- orthorhombic LiTaO₃ (Cmcm), (010) face, slab thickness = 7.5 Å: PBEsol surface energy σ 3.13 J/m2
- PbF2 (Fm-3m), (111) surface, 3.5 Å film: LDA (remark: doubtful: it includes the strain energy of another functional's geometry) surface energy σ 0.49 J/m2
- tetragonal HfWO₄ (P4/mmm), (101) face, slab thickness = 5.8 Å: PET-OMat-S (machine-learned potential) surface energy σ 1.03 J/m2
- AuCu3-type YIn3 (Pm-3m), (111) surface, 10.5 Å film: r2SCAN+rVV10 (remark: doubtful: it includes the strain energy of another functional's geometry) surface energy σ 0.92 J/m2
- BaGe3 (P63/mmc), (10-11) surface, 3.8 Å film: SevenNet-l3i5 (machine-learned potential) surface energy σ 0.19 J/m2
- monoclinic HfZrO₄ (Pc), (010) face, slab thickness = 5.3 Å: MACE-MPA-0 (machine-learned potential) surface energy σ 0.85 J/m2
- monoclinic AlTaO₄ (C2/m), (001) face, slab thickness = 6.2 Å: PBE (remark: doubtful: it includes the strain energy of another functional's geometry) surface energy σ 0.70 J/m2
- trigonal ZrTaN₂ (P-3m1), (10-10) face, slab thickness = 7.8 Å: PBEsol surface energy σ 1.86 J/m2
- NaCd (Pmmn), (010) surface, 10.5 Å film: PBEsol surface energy σ 0.32 J/m2
- TiNiSi2 (Pmn21), (100) surface, 7.6 Å film: RPBE (remark: doubtful: it includes the strain energy of another functional's geometry) surface energy σ 1.12 J/m2
- Rb2ClI (P4/mmm), (110) surface, 11.7 Å film: PBEsol surface energy σ 0.14 J/m2
- dhcp Al (P6₃/mmc), (0001) face, slab thickness = 16.2 Å: PBE (remark: doubtful: it includes the strain energy of another functional's geometry) surface energy σ 0.84 J/m2; vs lab value: Al (Fm-3m): mean surface energy = 1.14 J/m² (at 23-32% of melting temperature, possibly oxidized surface, void annealing)
- wurtzite InSb, (11-20) face, slab thickness = 6.8 Å: LDA surface energy σ 0.49 J/m2
- rhombohedral Zn₂SSe (R3m), (11-20) face, slab thickness = 7.8 Å: LDA (remark: doubtful: it includes the strain energy of another functional's geometry) surface energy σ 0.64 J/m2
- body-centered cubic Nb, (111) face, slab thickness = 4.8 Å: PBE surface energy σ 2.39 J/m2; vs lab value: Nb (Im-3m): mean surface energy = 2.1 J/m² (high temperature, near melting point)
- rhombohedral Ag (R-3m), (0001) face, slab thickness = 14.6 Å: PET-OMat-S (machine-learned potential) surface energy σ 0.69 J/m2; vs lab value: Ag (Fm-3m): mean surface energy = 1.14 J/m² (crystal-vapour)
- monoclinic AuCu₂Sn₃ (C2/m), (100) face, slab thickness = 10.9 Å: PBEsol surface energy σ 0.85 J/m2
- CrFeTe2 (P-3m1), (10-10) surface, 10.4 Å film: SevenNet-l3i5 (machine-learned potential) surface energy σ 0.43 J/m2
- monoclinic Ti₆C₅N (C2/m), (010) face, slab thickness = 13.5 Å: r2SCAN (remark: doubtful: it includes the strain energy of another functional's geometry) surface energy σ 4.04 J/m2
- TiSiO4 (Cmmm), (010) surface, 12.7 Å film: PBEsol+U (remark: doubtful: it includes the strain energy of another functional's geometry) surface energy σ 1.25 J/m2
- monoclinic InScO₃ (C2/m), (100) face, slab thickness = 17.5 Å: vdW-DF-C09 (remark: doubtful: it includes the strain energy of another functional's geometry) surface energy σ 1.34 J/m2
- NaCl-type InTe, (110) face, slab thickness = 4.4 Å: revPBE+D3(BJ) (remark: doubtful) surface energy σ 0.53 J/m2
- cubic AuSn₂ (Fm-3m), (111) face, slab thickness = 7.7 Å: PBEsol surface energy σ 0.45 J/m2
- B1 PbTe, (110) face, slab thickness = 4.6 Å: PBEsol surface energy σ 0.26 J/m2
- rock-salt CaS (Fm-3m), (001) face, slab thickness = 5.6 Å: PW91 surface energy σ 0.42 J/m2
- rhombohedral InGaN₂ (R-3m), (11-20) face, slab thickness = 7.8 Å: MACE-MPA-0+D3(BJ) (machine-learned potential) surface energy σ 1.78 J/m2
- tetragonal Co₂ZrSi₂ (I4/mmm), (100) face, slab thickness = 5.6 Å: rev-vdW-DF2 (remark: doubtful: it includes the strain energy of another functional's geometry) surface energy σ 2.84 J/m2
- rutile SnO₂, (110) face, slab thickness = 13.5 Å: r2SCAN surface energy σ 1.33 J/m2
- orthorhombic AlNbO₄ (Cmmm), (010) face, slab thickness = 12.9 Å: LDA surface energy σ 0.64 J/m2
- trigonal MgZnO₂ (P3m1), (11-20) face, slab thickness = 4.9 Å: PBE surface energy σ 1.13 J/m2
- trigonal CoCu₂ (P-3m1), (0001) face, slab thickness = 19.0 Å: MEAM (force field) surface energy σ 1.24 J/m2
- hexagonal HfZrN₂ (P-6m2), (11-20) face, slab thickness = 9.5 Å: r2SCAN (remark: doubtful: it includes the strain energy of another functional's geometry) surface energy σ 2.62 J/m2